r2SCAN gives Ca_Ga at a perfect a-type screw dislocation in the basal plane in hexagonal GaN (P6<sub>3</sub>mc) (Burgers vector 1/3⟨11-20⟩, line along ⟨11-20⟩, core structure: shuffle set, in the middle of a six-membered ring, one defect per 12.7 Å of line) a nearest-neighbour distance of Ca in the bulk, charge state -1 of 2.22 Å and a Lowdin charge of Ca, bulk defect in charge state -1 of 1.83 e.